Computed values

Formula; Method; Remark; Shortest interfacial N–Ni bond, adsorbate N to surface Ni [Å]; Shortest interfacial C–Ni bond, adsorbate C to surface Ni [Å]; Shortest interfacial Si–Ni bond, adsorbate Si to surface Ni [Å]; Shortest interfacial H–Ni bond, adsorbate H to surface Ni [Å]; Longest C-N bond length in the adsorbate [Å]; C-C bond length of the adsorbed species [Å]
cyclo[C(CH3)(NCH3)N(CH3)SiH]* on Ni(111); rev-vdW-DF2; some starts fell apart, so it may be short-lived; 1.94; 2.04; 2.11; 1.57; 1.48; 1.52